Computed values

Cu6NiCo(11-20) slab in P3m1, 3.7 Å thin film | hybrid DFT (HSE06) (remark: doubtful: it includes the strain energy of another functional's geometry) | surface formation energy 1.54 J/m^2
CuLa2Si2 in C2/m | DFT (r2SCAN) | computed electronic band gap 0.00 eV